HSE06-D3(BJ)//r2SCAN+rVV10 run on otherwise clean Ge(001) 2×1 surface with one substitutional As atom dimerised with the first atom, reaction H* + H* → H2(g) (recombinative desorption) at neighbouring atoms of two dimers in one row (Ge-H and Ge-H), 2.56 nm² cell (remark: r2SCAN+rVV10 missed its lab check on barriers) finished: activation energy Ea = 1.70 eV, Ea,rev (from adsorbed products) = 0.49 eV
ωB97M-V//r2SCAN+rVV10 with a CCSD(T) cluster correction run on α-cristobalite SiO2(101) surface with a single-silanol density of 4.9 nm⁻², reaction O-SiH(NMe2)2* + H → O-SiH(NMe2)(NMeCH2)* + H2 (hydrogen abstraction by a radical; following O-H* + SiH(NMe2)3 → O-SiH(NMe2)2* + HNMe2; the grafted Si is bonded to one O of the surface), 1.63 nm² cell (remark: not checked against measurements) finished: barrier height referenced to the adsorbed state = 0.29 eV, ΔE‡ measured from the infinitely separated reactants = 0.36 eV, Ea,rev (from adsorbed products) = 0.74 eV, overall kinetic barrier for reaction and desorption (largest cumulative climb between any state and a later one) = 0.36 eV
RPBE//r2SCAN+rVV10 run on clean AlN(000-1)-2×2 with Al adatoms, reaction Ga(CH3)3(g) → Ga(CH3)2* + CH3* (dissociative adsorption; Ga(CH3)2 goes to the N rest atom and CH3 to the Al adatom) at an adatom and the nearest rest atom (bare Al and bare N), 1.00 nm² cell (remark: r2SCAN+rVV10 missed its lab check on barriers) finished: barrier height referenced to the adsorbed state = 0.07 eV, ΔE‡ measured from the infinitely separated reactants = -1.32 eV, reverse reaction barrier = 1.00 eV
PBE0-D3(BJ) on r2SCAN+rVV10 geometries run on amorphous Al2SiO5, reaction Al-O + H2O → Al-OH + H-O of one molecule with one Al-O bond, at one 1.7 Å bond picked for a low transition state and for a low product, with the attacked Al bonded to 4 O, and the leaving O to 2 Al at an angle of 126° to the bond (remark: barely checked against measurements; a learned potential made the glass; other bonds change too; probably about 0.2 eV too low, to judge by coupled cluster on molecules; the search is unsure in glasses with a metal; includes the molecule's move from another atom, where it may react more easily; next to no barrier is left with zero-point energy; the attacked bond doesn't fully break) finished: ETS − E(lowest state of the molecule beside the bond) = 0.08 eV
RPBE//r2SCAN+rVV10 run on otherwise hydrogen-covered (0001) face of 4H-SiC with bilayer steps, reaction C2H4(g) → C2H4* (addition to dangling bonds; one C atom bonds to each site) at two neighbouring atoms of a step's edge (bare C and bare C), 2.62 nm² cell (remark: r2SCAN+rVV10 missed its lab check on barriers; a spin crossing wasn't calculated; a structure isn't fully relaxed; its electronic state is in doubt) finished: barrier height referenced to the adsorbed state = 0.56 eV, ΔE‡ measured from the infinitely separated reactants = 0.71 eV, reverse reaction barrier = 3.00 eV, overall reaction barrier, maximum energy rise from any state to a subsequent state = 0.71 eV
r2SCAN+rVV10 run on clean monoclinic HfO2(001) surface, etch step F2(g) → F (on 1 Hf and 1 O) + F (on 2 Hf) (F2 breaking its F-F bond), 1.06 nm² cell (remark: not checked against measurements; no saddle was found; the surface is metastable, as it has a lower form) finished: forward activation energy, relative to the initial state (IS) = 0.00 eV
HSE06-D3(BJ)//r2SCAN+rVV10 with a ωB97M-V cluster correction run on Ge(110) surface with its remaining dangling bonds terminated by H, reaction CH3* + H* → CH4(g) (recombinative desorption) at two bonded surface atoms (Ge-CH3 and Ge-H), 1.36 nm² cell (remark: r2SCAN+rVV10 missed its lab check on barriers; a higher saddle may lie on the way; the surface rearranged as it relaxed) finished: activation energy Ea = 2.84 eV, Ea,rev (from adsorbed products) = 1.96 eV
r2SCAN+rVV10 run on non-crystalline Ta3N5, reaction Ta-N + H2O → Ta-OH + H-N of one molecule with one Ta-N bond, at the bond with the lowest transition state found (remark: barely checked against measurements; a learned potential made the glass; probably about 0.2 eV too low, to judge by coupled cluster on molecules; the search is unsure in glasses with a metal; the molecule may have easier ways to react; the attacked bond doesn't fully break) finished: ETS − E(lowest state of the molecule beside the bond) = 0.05 eV